Calculated properties

Be2(BO3)Br (R-3c) by DFT-r2SCAN → average QTAIM charge of Be 1.76 e, average QTAIM charge of B 2.44 e, average QTAIM charge of O -1.71 e, average QTAIM charge of Br -0.83 e
Mg2In2SeS4 (P-3m1) by r2SCAN+rVV10 shifted to the HSE06 gap → real part of the refractive index at 589 nm with the electric field perpendicular to c 2.45, RI at 589 nm (along c) 2.83
Mg2IrAl (P63/mmc) by DFT-r2SCAN → C_abs/V of a small sphere in water (400–700 nm) 17 μm²/μm³, C_abs/V of a small sphere in water (700–1350 nm) 9.9 μm²/μm³
AgMo6S8 (R-3) by DFT-r2SCAN → EFG tensor eigenvalue Vzz for Ag -14.6 ×10²¹ V/m², ηQ(Ag) 0.00, EFG tensor eigenvalue Vzz for Mo 2.19 ×10²¹ V/m², ηQ(Mo) 0.57, Mo quadrupolar coupling magnitude 1.16 MHz, maximum molybdenum nuclear quadrupole resonance (NQR) frequency 0.331 MHz